Computed values

linear response in r2SCAN predicts that trigonal ZnAl2 (space group P-3m1) has an electron-phonon mass enhancement parameter λ of 0.47.
r2SCAN predicts that Cu2BeSiS4 (space group I-42m) has a theoretical density of 3.66 g/cm3, a ΔE vs. competing phases of 35 meV/atom and a cohesive energy of 4.21 eV atom⁻¹.
r2SCAN gives trigonal CaBe2As2 (space group P-3m1) a lattice thermal conductivity along the most conductive direction at 300 K (BTE, r2SCAN) of 31.12 W/mK and a relative increase in r²SCAN κ_lat at T = 300 K on removing phonon-isotope scattering of 1.5 %.
r2SCAN+rVV10, harmonic gives cubic ordered Hg0.25Cd0.75S (space group P-43m) a r2SCAN frequency of the lowest optical mode at Γ (negative values denote imaginary frequencies) of 31 1/cm, a max. phonon frequency at q = 0 (r2SCAN, without NAC) of 290 1/cm, a lowest wavenumber of the cell-doubling phonons calculated with r2SCAN (negative if imaginary) of 25 1/cm, a r2SCAN most negative phonon frequency (0 if no imaginary modes) of 0 1/cm, a phonon cutoff frequency from r2SCAN of 301 1/cm and a first moment of the normalized r2SCAN phonon density of states of 169 1/cm.
r2SCAN+U, with HSE06's ε∞ predicts that rhombohedral Cr3MoO6 (space group R3) has a maximum electromechanical coupling coefficient k_t² of 0.4 %, a maximum piezoelectric voltage constant g_33 of 12.3 mV m/N, a highest thin-film figure of merit for energy harvesting (e31,f²/ε) of 0.3 GPa and a max. thickness-shear k² of 0.3 %.
r2SCAN+rVV10, with independent particles predicts that tetragonal In4Te (space group I4/m) has a film k at 193 nm of 1.88 and an index of refraction of the film at 193 nm of 0.43.
r2SCAN+U gives orthorhombic LiNiSnO4 (space group Imma) a formation energy from the elements of -1.67 eV atom⁻¹.
r2SCAN gives triclinic Ba2V2O7 (space group P-1) a bulk modulus of 47 GPa.
r2SCAN predicts that TaCuSi (space group Pnma) has a computed E_gap of 0.00 eV.
HSE06, on the structure from r2SCAN+U gives orthorhombic TiVO4 (space group Cmmm) an ion-clamped dielectric constant of 6.79.
HSE06 gives monoclinic Li4Ti5O12 (space group C2/c) a V/N of 10.3 Å3/atom.
r2SCAN gives rhombohedral NiPtF6 (space group R-3) a magnetic moment of 0.25 Bohr magnetons per atom. Experiment gives it a saturation moment per atom of 0.136 μB (LiSbF6 type, 4.2 K, magnetization vs 1/H).